Calculated properties

r²SCAN gives Mn5Ge (Cmmm) a bulk modulus K of 73 GPa. Boltzmann equation in the hybrid HSE06 gives Y3InO6 (R-3) an off-diagonal share of the lattice thermal conductivity at room temperature in an HSE06 BTE calculation of 4.78 %, a HSE06 Boltzmann-transport lattice thermal conductivity anisotropy (highest/lowest direction) at room temperature of 1.06, a phonon thermal conductivity κ_ph in the direction where it is lowest, from the Boltzmann equation with HSE06 at room temperature of 11.32 W/(m K), a mean ratio of phonon linewidth to phonon frequency at room temperature from the Boltzmann equation with HSE06 force constants of 1.59 % and a κ_l,avg (HSE06, T = 300 K) of 11.78 W/(m K). HSE06 with spin-orbit coupling where it matters, averaged at 300 K, over all directions gives AuSiP (R3m) a direction-averaged hole mass from HSE06 of 0.69 mₑ. r²SCAN predicts that Cu4GeO4 (P42/n) has a formation enthalpy of -0.86 eV per atom. r²SCAN predicts that YGa3N4 (Cm) has an atomic volume of 13.0 A^3/atom. HSE predicts that magnesium orthotellurate (R-3) has an atomic volume of 11.0 A^3/atom. r²SCAN+D4 predicts that La2RhBr2 (P-3m1) (temperature: 300) (remark: without scattering by electrons; metallic, and in good metals electrons carry most of the heat; the lattice part leaves out scattering by electrons, so may be too high) has a largest eigenvalue of κ_lat (r2SCAN, phonon BTE, T = 300 K) of 1.80 W/(m K), a directionally averaged lattice thermal conductivity κ_l at room temperature for a monoisotopic composition (Peierls–Boltzmann equation, r2SCAN) of 1.34 W/(m K), a lattice thermal conductivity along the a axis at room temperature from the Boltzmann transport equation with r2SCAN of 1.80 W/(m K), a b-axis lattice thermal conductivity at room temperature from the Boltzmann transport equation with r2SCAN of 1.80 W/(m K) and a c-axis κ_lat at room temperature from first-principles Boltzmann transport (r²SCAN) of 0.41 W/(m K). ensemble Monte Carlo (on r²SCAN's valleys corrected by HSE06, with an input set by hand) gives MgCd2Te3 (Cc) (bands: hse06, direction: fastest, kelvin: 300, field: 100, length: 50, mass: 0.16) (remark: with an input chosen by hand) a peak electron drift velocity of 1.25 10⁷ cm/s, an electric field to reach 90% of the maximum electron drift velocity of 24 kV/cm, a field E_peak of maximum electron drift velocity of 32 kV/cm, an electron velocity roll-off from the peak field E_p to 2E_p of 31 %, a drift velocity of electrons in an electric field of 100 kV/cm of 0.66 10⁷ cm/s and an ensemble-averaged electron energy at a field strength of 100 kV/cm of 0.852 eV. DFT-LDA gives Ti6IrGa (Pm-3) an atomic volume of 14.9 A^3/atom. r²SCAN gives the (111) surface of Zr4FePt (I422) a work function of 3.60 eV. GGA-PBEsol gives the (110) surface of sinoite (disilicon dinitride oxide) an ionization potential (IP) of 6.76 eV. r²SCAN+rVV10 gives Ag2HgSnSe4 (Pmn21) a visible light transmittance of a film 10 nm thick of 58 %, a −Re(ε)/Im(ε) at a wavelength of 633 nm of 0.00, a 633 nm reflectivity of 28 %, a reflectance difference between polarizations at 633 nm of 3 points and a CIELAB a* − b* of 5.7. r²SCAN+rVV10 gives the (301) Cu8Si surface (I4/mmm) a work function of 4.98 eV. Boltzmann equation in r²SCAN predicts that MgHfO3 (R-3) (temperature: 300) has a lattice thermal conductivity (κ_xx + κ_yy + κ_zz)/3 at room temperature (r2SCAN, BTE) of 9.40 W/(m K), a minimum over directions of the r2SCAN lattice thermal conductivity (LTC) at room temperature of 9.34 W/(m K), an anisotropy factor κ_lat(max)/κ_lat(min) at room temperature from the BTE with the r2SCAN meta-GGA of 1.02, an average frequency-normalised phonon linewidth at room temperature (Boltzmann transport, r2SCAN) of 1.74 % and an off-diagonal fraction κ_OD/κ_L at room temperature (BTE, r2SCAN) of 3.32 %. r²SCAN predicts that LiFeSi (P21/m) has a bulk modulus K of 60 GPa. r²SCAN+U gives Cs2TlMoF6 (Fm-3m) a volumetric mass density of 5.40 g/cm3 and an energy relative to competing phases of -24 meV per atom. Measurements on Cs2TlMoF6 (Fm-3m) find a density of 5.32 g/cm³ (elpasolite, powder).